We ran r2SCAN+SOC on ZrTi5C6 [C2/m, #12] and found that its electronic density of states near the Fermi level (within about 0.4 eV) is 0.140 states/eV per atom.
When a neutral Cd-on-Sn antisite in PbCdSn2Se4 [Pmmm] (32-atom cell, from the pure elements) is calculated with GGA-PBEsol, the formation energy is -0.03 eV.